{"formula": "CsAcF4", "sg": "P4/mmm", "case": "+3% uniaxial strain along [001], other dimensions held", "xc": "PBEsol", "static dielectric constant": 8.4}
{"formula": "BaSeI", "sg": "#71", "xc": "r2SCAN", "static dielectric constant": 7.0}
{"formula": "Cd2AsCl", "sg": "#122", "xc": "PBEsol", "remark": "doubtful", "static dielectric constant": 14.1}
{"formula": "SrInAlTe4 (strontium indium aluminum telluride)", "sg": "#125", "xc": "PBEsol", "remark": "doubtful", "static dielectric constant": 13.4}
{"formula": "Bi2VSbO8", "sg": "#82", "xc": "PBEsol", "remark": "doubtful: two programs disagree under PBEsol", "static dielectric constant": 41.8}
{"formula": "LiN3 (lithium nitride)", "sg": "#12", "xc": "PBEsol", "static dielectric constant": 9.4}
{"formula": "chalcopyrite ZnSiN2", "case": "+2% biaxial strain in the (110) plane", "xc": "r2SCAN", "static dielectric constant": 9.7}
{"formula": "ZnSnO3 (zinc tin oxide)", "sg": "#12", "xc": "PBEsol", "remark": "doubtful", "static dielectric constant": 14.5}